[rev-vdW-DF2//r2SCAN+rVV10] β-Si3N4(0001) functionalized with 6.0 NH2 and 6.0 NH per square nanometer, reaction B-N-H* + AlCl3 → B-N-AlCl2* + HCl (next cycle's ligand exchange; following N-H* + BCl3 → N-BCl2* + HCl and then N-BCl2* + NH3 → N-BCl(NH2)* + HCl and then N-BCl(NH2)* + NH3 → N-B(NH2)2* + HCl; the grafted B is bonded to one NH of the surface), in-plane supercell area of 1.50 nm² (remark: not checked against measurements): adsorption energy before reaction (negative if bound) = -2.05 eV, reaction energy (from the separated reactants to the separated products) = -0.88 eV, reaction energy (from the separated reactants to the adsorbed products, before desorption) = -1.32 eV, desorption energy of the gaseous product = 0.44 eV
[PBEsol on r2SCAN geometries] trigonal Ni2Al3 in P-3m1, trigonal, Pd diffusion via vacancies, substituting for Ni, as a complex with a vacant Ni site (remark: not checked against measurements): solute-vacancy binding energy (positive if they attract) = 0.04 eV
[PBEsol on HSE06 geometries] o-HfO2 in Pca2_1, orthorhombic, La–F complex (LaHf–FO), charge +1, spin 1/2, on the O site with 3 Hf at a mean 2.10 Å, about C1 symmetry, nucleus: Hf with 7 O at 2.02 to 2.26 Å, 2.1 Å from the atom with the most spin (remark: a lower, rearranged state exists; the electron may be partly the host's own): net spin on the atom (in its Voronoi cell) = -0.008 electrons
[r2SCAN+rVV10//rev-vdW-DF2] the reaction CH3CH(CH3)OH* → CH3CH(CH3)O* + H* on Rh(111) precovered with 3.0 CH2CHCH2 per nm², 1.01 nm² cell (remark: the same calculation in rev-vdW-DF2 missed its lab check on clean surfaces' barriers; the slab's lower magnetic state isn't used; it binds differently on the clean surface): energy of the transition state less that on the clean surface, both relative to the gas = 0.05 eV
[r2SCAN+rVV10] amorphous SiO2 with 4.1 F per nm², etch step (*O)SiF3 + HF(g) + NH3(g) → *OH + NH3(g) + SiF4(g) (HF breaking the last Si-O back bond, with NH3 as the proton's relay; once the site has reacted with 2 HF), at the Si that starts bonded to F at 1.56, F at 1.57, F at 1.57 and O at 1.60 Å, whose 1.60 Å bond breaks, 1.45 nm² cell (remark: this method missed its lab check on barriers; a barrierless path may exist; a higher saddle may lie on the way; a proton is already shared or passed in the adsorbed state; one patch of a glass that a learned potential made; one site of one small amorphous model; the saddle covers only a later part of the step; the surface is metastable, as it has a lower form): activation barrier (from the adsorbed state) = 0.60 eV, overall barrier (largest rise from any state to a later one, desorption included) = 1.47 eV
[rev-vdW-DF2//r2SCAN+rVV10] clean (110) surface of GaAs, reaction PH3(g) → PH2* + H* (dissociative adsorption; PH2 goes to the Ga atom and H to the As atom) at two top atoms that face each other across a trough (bare Ga and bare As), A = 1.35 nm² per surface cell (remark: r2SCAN+rVV10 missed its lab check on barriers): activation barrier (from the adsorbed state) = 0.63 eV, transition-state energy (relative to the separated reactants) = -0.03 eV, reverse barrier = 0.13 eV
[LAK on r2SCAN geometries] amorphous In-Ga-Zn oxide (In:Ga:Zn = 1:2:1), Ga atom (bonded to 4 O at 1.85 to 1.91 Å), defect-free, quenched sample 8 (remark: such values missed their lab check; a learned potential made the glass): quadrupole coupling C_Q of ⁷¹Ga = -14.4 MHz
[HSE06//r2SCAN+rVV10] Cl-substituted H/4H-SiC(0001) (one H atop each outermost Si, 6.1 H per nm² replaced), removal of one surface atom as SiCl4(g), surface area of 0.98 nm² per cell (remark: not checked against measurements; an upper bound; on the hexagonally stacked one of this polytype's two terraces): removal energy (at the easiest site found, with any ligands taken from the surface) = 8.38 eV
[r2SCAN on HSE06 geometries] wurtzite GaN in P63mc, Mn on Ga's site next to interstitial Be, charge +1, spin 5/2, about Cs symmetry, nucleus: Ga with 4 N at 1.90 to 1.96 Å, 3.0 Å from the atom with the most spin, mean of 2 alike: quadrupole coupling eQVzz/h of ⁶⁹Ga = 9.04 MHz, net spin on the atom (in its Voronoi cell) = 0.014 electrons
[HSEsol] hafnon (HfSiO4), Ti–Al complex (TiHf–AlSi), ground-state configuration in each charge state (remark: the supercell may bias an open shell's anisotropy; not checked against measurements): slope of the formation energy with tensile biaxial strain in the (001) plane (charge +1, Fermi level at the valence band top) = 111 meV/%, slope of the formation energy with tensile strain under uniaxial stress along [100] (charge +1, Fermi level at the valence band top, minimum over orientations) = 31 meV/%, slope of the formation energy with tensile strain under uniaxial stress along [100] (charge +1, Fermi level at the valence band top, maximum over orientations) = 74 meV/%
[r²SCAN] F on O's site in amorphous In-Ga oxide (In:Ga = 2:1), at an O site originally bonded to In at 2.12 Å, In at 2.15 Å, In at 2.24 Å, In at 2.26 Å, Fermi level at the conduction band minimum, against ½F2 and ½O2 (remark: a learned potential made the glass; not checked against measurements; one site in one model; it settled at another place or with other bonds; includes a lasting rearrangement of the glass): formation energy (charge +1) = -1.79 eV
[r2SCAN+rVV10 on rescaled PBEsol geometries] hexagonal Ru in P6_3/mmc, hexagonal, tungsten as a solute on the (0001) face, W substituting for a surface Ru atom at the foot of the close-packed A step (square microfacet), one per 8.1 Å of step, unreconstructed vicinal (01-19) surface, alternating A and B steps, mean terrace width 10.5 Å: magnetic moment of W = 0.0 μB
[r²SCAN] wurtzite BeO in P63mc, Ni migration by the vacancy mechanism, path: the lowest for long-range travel within one plane, on Be's site, paired with a vacancy of Be, charge -2 (remark: not checked against measurements): migration barrier = 1.81 eV
[r²SCAN] wurtzite AlN in P63mc, Ca on Al's site next to interstitial H, charge 0: Bader charge of N (one atom 0.6 Å from the defect's centre) = -2.04 e, Bader charge of Al (mean over 3 atoms 2.1 Å from the defect's centre) = 2.39 e, Bader charge of N (one atom 3.0 Å from the defect's centre) = -2.40 e, Bader charge of N (mean over 2 atoms 3.2 Å from the defect's centre, the lower in value of 2 sorts there) = -2.40 e, Bader charge of N (mean over 3 atoms 3.2 Å from the defect's centre, the higher in value of 2 sorts there) = -2.31 e, Bader charge of N (mean over 2 atoms 3.3 Å from the defect's centre) = -2.39 e
[r2SCAN-D4//ωB97X-D3(BJ)] gas-phase oxidative addition of SiH2Cl2 at Ir(hfac)(CO) to form IrH(SiHCl2)(hfac)(CO), hfac: hexafluoroacetylacetonate (remark: the same calculation in ωB97M-V missed its lab check on transition metals' reaction enthalpies): reaction enthalpy at 298 K = -277.9 kJ/mol
[rev-vdW-DF2//r2SCAN+rVV10] hydroxylated α-Al2O3(1-102) slab with a terminal OH density of 4.1 nm⁻² and a bridging OH density of 4.1 nm⁻², etch step *Al + *OH + HF(g) + NH3(g) → *Al-F + H2O(g) + NH3(g) (HF turning OH into H2O, with NH3 as the proton's relay), simulation cell of 1.22 nm² (remark: not checked against measurements; a barrierless path may exist; a better way to the gas may need less; a higher saddle may lie on the way; the saddle covers only a later part of the step): overall barrier (largest rise from any state to a later one, desorption included) = 2.58 eV
[LDA] tetragonal P42/nmc Hf0.5Zr0.5O2 with Sr and W substituting 6.25% and 6.25% of the cations, respectively, cell and ions relaxed to zero stress, single Hf14Zr14Sr2W2O64 SQS cell (remark: not checked against measurements; the tetragonal cell is distorted, and is tetragonal only on average): shortest edge of the pseudocubic cell = 5.052 Å, middle edge of the pseudocubic cell = 5.081 Å, longest edge of the pseudocubic cell = 5.132 Å
[LC-ωPBE-D3(BJ)/SMD//B3LYP-D4] Ge–H bond cleavage in the germanium cluster model GeH(GeH3)2-H by NH2O⁻ in aqueous solution, extra explicit waters: 3, etchant: 1 M, mechanism: associative (remark: this method missed its lab check; no saddle was found, so a constrained structure stands in for it): Gibbs energy of the first transition state relative to the separated reactants (Ge-O forms, 25 °C) = 75.9 kJ/mol
[r²SCAN] A-La2O3, Br interstitial migration, path: the lowest for long-range travel within one plane, charge -1 (remark: a rival form or path lies close; not checked against measurements): migration barrier at a hydrostatic volume change of -1.5% = 1.078 eV, migration barrier at a hydrostatic volume change of +1.5% = 1.005 eV, migration barrier at -2% biaxial strain in the (001) plane = 0.750 eV, migration barrier at +2% biaxial strain in the (001) plane = 1.279 eV, migration barrier at -1% strain under uniaxial stress along [100] in the most favourable orientation = 0.880 eV, migration barrier at +1% strain under uniaxial stress along [100] in the most favourable orientation = 0.976 eV
[optB88-vdW//rev-vdW-DF2] CH3 adsorbed on Si-terminated CoSi2(111) precovered with 2.7 Me-amd per nm², 1.49 nm² cell, Me-amd: N,N'-dimethylacetamidinate (remark: the same calculation in rev-vdW-DF2 missed its lab check on clean surfaces; the layer has a lower arrangement that the search missed): adsorption energy (negative if bound) = -2.61 eV
[LC-ωPBE-D3(BJ)/SMD//B3LYP-D4] Si-N bond cleavage in Si(NHSiH3)2(NH2)-NHSiH3 (silicon nitride cluster model) by HO2⁻ in water, O-O bond of HO2⁻ retained, extra explicit waters: 3, etchant: 1 M, mechanism: associative (remark: this method missed its lab check; the change with temperature is unreliable; ωB97M-V's Si-N barriers are far below those from measured etch rates): log10 of the Eyring rate per bond in s⁻¹ (80 °C, 1 mol/L of etchant) = 2.5
[r2SCAN ΔSCF on HSE06 geometries] a-HfO2/a-Al2O3 stack, O atom (bonded to 1 H at 1.01 Å, 1 Al at 1.84 Å and 1 Hf at 2.09 Å; bonded to the added H; 0.4 Å into the amorphous HfO2 from the interface) at interstitial H (charge +1; 0.6 Å into the amorphous HfO2 from the interface) in a stack (remark: atoms' shifts narrowly missed their lab check; one small model of the interface; includes a wider rearrangement of the stack): core-level O 1s binding-energy shift (relative to the same atom without the defect) = 1.92 eV
[LDA on r2SCAN+rVV10 geometries] freestanding (211)-oriented antipolar Pbca ZrO2 thin film with a thickness of 5 cation layers, 4 O removed from each face of the 91 Å² slab cell with 2 F added for each one, indexed using cell edges of 10.1, 5.3 and 5.1 Å (remark: not checked against measurements): surface energy (mean of both faces, relative to the crystal and free HF and H2O at 0 K) = -0.17 J/m2, energy relative to the bulk monoclinic (P21/c) phase and free HF and H2O at 0 K = -23.2 meV per cation, energy of the crystal that it was cut from relative to the bulk monoclinic (P21/c) phase = 26.4 meV per cation, energy change from the bare film (per O replaced by 2 F, taking up HF and giving off H2O, negative if favorable) = -2.286 eV, magnitude of the difference between its faces' vacuum levels = 0.00 eV
[B3LYP-D4/C-PCM with 12 explicit outer waters] aqueous [V(C5H7O2)(H2O)4]²⁺, octahedral, triplet, ligand bound by 2 carbonyl O; ligand, in any protonation state: acetylacetonate: mean bond length from V to the ligand's carbonyl O = 1.961 Å, mean bond length from V to water = 2.050 Å, number of hydrogen bonds donated to the outer waters = 8, number of hydrogen bonds accepted from the outer waters = 2
[LAK on r2SCAN+rVV10 geometries] 2H-WSe2 (P63/mmc) with Cl on 1.56% of the Se sites (5.0×10²⁰ cm⁻³), bulk layered crystal, periodic array of neutral dopants, at the undoped r2SCAN+rVV10 lattice, no spin-orbit coupling (remark: not checked against measurements): energy of the conduction valley at 0.25 of the way from K to H relative to the band edge (undoped host) = 0.263 eV, change on doping in the energy of the conduction valley at 0.25 of the way from K to H relative to the band edge = 0.048 eV, depth of the valence valley at K below the valence band edge (undoped host) = 0.223 eV, change on doping in the depth of the valence valley at K below the valence band edge = -0.006 eV
[LAK on r2SCAN geometries] amorphous In-Ga-Zn oxide (In:Ga:Zn = 1:4:1), O atom (bonded to 3 Ga at 1.84 to 1.93 Å), defect-free, quenched sample 8 (remark: such values missed their lab check; a learned potential made the glass): quadrupole coupling C_Q of ¹⁷O = 5.39 MHz
[optB88-vdW//rev-vdW-DF2] the reaction HfCpCl3* + Si* → HfCpCl2* + SiCl* on Si-terminated HfSi(210) (axes b < c < a) (remark: the same calculation in rev-vdW-DF2 missed its lab check; no saddle, and the path may rise further): energy of the proposed path's top above the separately adsorbed reactants = 0.78 eV
[rev-vdW-DF2] bare Mo(110), band of the symmetric Mo-N stretch of NH2 bonded to two Mo (2 modes per cell) at the reacting site after the step N2H4 → NH2* + NH2* (N2H4 dissociates at its N-N bond), 1.1 nm² cell (remark: not checked against measurements; the product may have lower forms): infrared intensity (per cell, field normal to the surface) = 1.5 km/mol
[r²SCAN] amorphous Ga-Zn mixed oxide with a molar Ga-to-Zn ratio of 5:1, Ga atom (bonded to 4 O; 2.90 Å from the defect) at interstitial H (charge +1; as a hydroxyl; nearest metals Ga at 2.3 Å, Ga at 2.4 Å, Ga at 2.7 Å, Ga at 2.9 Å and Ga at 3.1 Å) (remark: such values missed their lab check; a learned potential made the glass; the sign means little, as η is near 1): quadrupole coupling C_Q of ⁷¹Ga = -24.2 MHz, field-gradient asymmetry η = 0.93
[LC-ωPBE-D3(BJ)/SMD//B3LYP-D4] the aqueous cleavage of the B-O bond of B(OH)2-OSi(OH)3 (a cluster model of borosilicate glass) by H3PO4 with H3O⁺, 3 further explicit waters, etchant at 1 mol/L, its parts already together, associative path (remark: this method missed its lab check; in ωB97M-V/SMD it lies below a neighboring minimum, so is no barrier from that side): Gibbs energy of the second transition state relative to the separated reactants (H transfer, 25 °C) = 55.5 kJ/mol, Gibbs energy of the third transition state relative to the separated reactants (B-O breaks, 25 °C) = 60.5 kJ/mol
[r2SCAN molecular dynamics] pristine Pd(111), recoil ejection of Pd from the surface, outermost Pd atom (9 Pd–Pd bonds to the surface) given a recoil energy of 5.729 eV along the outward normal, 0.79 nm² cell, 0 K, single trajectory: kinetic energy of the Pd along the normal (at 16.53 fs) = 5.33 eV, kinetic energy of the Pd along the normal (at 34.39 fs) = 4.62 eV, kinetic energy of the Pd along the normal (at 50.47 fs) = 3.87 eV, kinetic energy of the Pd along the normal (at 72.13 fs) = 2.84 eV, kinetic energy of the Pd along the normal (at 97.93 fs) = 1.91 eV, kinetic energy of the Pd along the normal (at 124.03 fs) = 1.31 eV
[harmonic transition-state theory on r2SCAN+rVV10//rev-vdW-DF2] surface step ZrHCl3* + H* → ZrCl3* + H2* on the Al-terminated (110) surface of D0_23 ZrAl3 (remark: the same calculation in rev-vdW-DF2 missed its lab check on barriers; a stray imaginary mode, so a lower structure may lie near; no saddle was found on the path): log10 of the forward rate constant in s⁻¹ (200 °C, per site at unit coverages) = 3.9, log10 of the forward rate constant in s⁻¹ (300 °C, per site at unit coverages) = 6.4, log10 of the forward rate constant in s⁻¹ (400 °C, per site at unit coverages) = 8.2